Computed values

crystal & system & method & P–N nearest-neighbour bond length for charge +3 [Å] & P–N nearest-neighbour bond length for charge +2 [Å] & P–N nearest-neighbour bond length for charge +1 [Å] & P–N nearest-neighbour bond length for charge 0 [Å] & P–N nearest-neighbour bond length for charge -1 [Å] & P–B nearest-neighbour bond length for charge -2 [Å] \\
\hline
h-boron nitride & P$_{i}$ defect & r2SCAN+rVV10 & 1.82 & 1.87 & 1.89 & 1.90 & 1.89 & 1.96 \\